1. Mg2Ta2IBr7 [Cm, #8]: rVV10 energy of formation -1.1 eV/atom